Computed values

compound	space group	method	result
Cr2Ir	Cmcm	r2SCAN meta-GGA	first-shell Cr bond distance (max.) 2.808 Å
Cd2Hf7O16	R-3	r2SCAN meta-GGA	volume 12 Å^3/atom